1. α-PtO2 in P-3m1, at 600 K: r2SCAN+rVV10 lattice thermal conductivity along the a axis within a single 100 nm grain 77 W/m·K, κL ∥ b (within one 100 nm grain) 77 W/m·K, lattice thermal conductivity along the c axis within a single 100 nm grain 1.8 W/m·K
2. CN₂O₂Tm₂ in P-3m1, at a temperature of 600 K: r2SCAN lattice thermal conductivity along the a axis within a single 100 nm grain 3.8 W/m·K, κL ∥ b (within one 100 nm grain) 3.8 W/m·K, lattice thermal conductivity along the c axis within a single 100 nm grain 2.6 W/m·K
3. GaInO₅Sr₂ in Cmc2₁, at a temperature of 600 K: r2SCAN lattice thermal conductivity along the a axis within a single 100 nm grain 3.2 W/m·K, κL ∥ b (within one 100 nm grain) 1.7 W/m·K, lattice thermal conductivity along the c axis within a single 100 nm grain 1.5 W/m·K
4. Pb2OClF in Cmme, at 300 K: r2SCAN lattice thermal conductivity along the a axis within a single 100 nm grain 1.9 W/m·K, κL ∥ b (within one 100 nm grain) 0.70 W/m·K, lattice thermal conductivity along the c axis within a single 100 nm grain 1.2 W/m·K
5. Cs₂Pd₃Te₄ in Fmmm, at a temperature of 300 K: r2SCAN+rVV10 lattice thermal conductivity along the a axis within a single 100 nm grain 1.1 W/m·K, κL ∥ b (within one 100 nm grain) 1.0 W/m·K, lattice thermal conductivity along the c axis within a single 100 nm grain 0.28 W/m·K
6. olivine-type GeMg₂Se₄, at a temperature of 300 K: r2SCAN lattice thermal conductivity along the a axis within a single 100 nm grain 1.3 W/m·K, κL ∥ b (within one 100 nm grain) 1.9 W/m·K, lattice thermal conductivity along the c axis within a single 100 nm grain 2.5 W/m·K
7. Sr2PtSbO6 in C2/m, at 300 K: r2SCAN lattice thermal conductivity along the a axis within a single 100 nm grain 2.6 W/m·K, κL ∥ b (within one 100 nm grain) 4.0 W/m·K, lattice thermal conductivity along the c axis within a single 100 nm grain 4.3 W/m·K
8. CaO₆P₂Rb₂ in R-3m, at a temperature of 300 K: r2SCAN lattice thermal conductivity along the a axis within a single 100 nm grain 2.1 W/m·K, κL ∥ b (within one 100 nm grain) 2.1 W/m·K, lattice thermal conductivity along the c axis within a single 100 nm grain 1.7 W/m·K